amorphous InGaZnO_x (In/Ga/Zn molar ratio 1/2/1), O atom (bonded to 1 In and 2 Ga at 1.81 to 2.20 Å), defect-free, quenched sample 4 / HSE06 on r²SCAN geometries (remark: such values missed their lab check; a learned potential made the glass) / ¹⁷O C_Q: -3.92 MHz
amorphous InGaZnO4 (cooled at 3 K/ps), O atom (neighbours Ga at 1.88 Å (which has 4 O), Ga at 2.03 Å (5 O), In at 2.12 Å (5 O); 2.09 Å from the defect) at an O vacancy (charge +2; the missing O was bonded to 1 In, 1 Ga and 2 Zn; nearest metals Ga at 1.9 Å, In at 2.1 Å, Zn at 2.5 Å, Zn at 2.5 Å and In at 3.7 Å) / DFT (r2SCAN) (remark: such values missed their lab check; a learned potential made the glass) / ¹⁷O C_Q: 4.46 MHz / asymmetry parameter η of the electric field gradient tensor: 0.73
amorphous In-Ga-Zn oxide (In:Ga:Zn = 2:2:1), O atom (bonded to 3 In; 3.00 Å from the defect) (the higher in coupling of 2 such) at interstitial H (charge -1; as H on metal; nearest metals In at 1.8 Å, Ga at 2.7 Å, In at 2.9 Å, Ga at 3.3 Å and Ga at 3.7 Å) / HSE06 on r²SCAN geometries (remark: such values missed their lab check; a learned potential made the glass; usually not the lowest form at this charge; includes a lasting rearrangement of the glass) / ¹⁷O C_Q: 6.07 MHz
amorphous InGaZnO_x (In/Ga/Zn molar ratio 1/3/6), O atom (bonded to 2 Ga and 1 Zn at 1.84 to 1.94 Å), defect-free, quenched sample 3 / DFT (r2SCAN) (remark: such values missed their lab check; a learned potential made the glass) / ¹⁷O C_Q: 5.57 MHz / asymmetry parameter η of the electric field gradient tensor: 0.05
In-Zn-O in the amorphous phase (In:Zn at. ratio 1:1), O atom (bonded to 3 In and 1 Zn; 3.39 Å from the defect) at interstitial H (charge -1; as a hydroxyl; nearest metals In at 2.6 Å, In at 2.6 Å, Zn at 2.7 Å, In at 2.7 Å and In at 2.9 Å) / DFT (r2SCAN) (remark: such values missed their lab check; a learned potential made the glass; it may ionize in a larger cell; metals trap two of the electrons, and in HSE06 such forms are almost never as stable as charge +1) / ¹⁷O C_Q: 2.17 MHz / asymmetry parameter η of the electric field gradient tensor: 0.32
amorphous InGaZnO_x (In/Ga/Zn molar ratio 1/1/2), O atom (bonded to 1 Ga and 3 Zn; 3.84 Å from the defect) at interstitial H (charge -1; as H on metal; nearest metals Zn at 1.7 Å, Zn at 1.8 Å, Ga at 2.2 Å, Zn at 2.9 Å and Zn at 3.1 Å) / HSE06 on r²SCAN geometries (remark: such values missed their lab check; a learned potential made the glass; usually not the lowest form at this charge; includes a lasting rearrangement of the glass) / ¹⁷O C_Q: 2.28 MHz
amorphous InGaZnO_x (In/Ga/Zn molar ratio 4/2/3), O atom (bonded to 2 In and 1 Ga at 1.88 to 2.17 Å), defect-free, quenched sample 4 / r²SCAN with semicore states (remark: such values missed their lab check; a learned potential made the glass) / ¹⁷O C_Q: 4.07 MHz
amorphous In-Ga-Zn oxide (In:Ga:Zn = 3:2:1), O atom (bonded to 2 In and 1 Ga; 2.84 Å from the defect) at interstitial H (charge -1; as H on metal; nearest metals Ga at 1.6 Å, In at 2.5 Å, In at 2.7 Å, Ga at 3.2 Å and Ga at 3.3 Å) / DFT (r2SCAN) (remark: such values missed their lab check; a learned potential made the glass; usually not the lowest form at this charge; includes a lasting rearrangement of the glass) / ¹⁷O C_Q: 3.52 MHz / asymmetry parameter η of the electric field gradient tensor: 0.28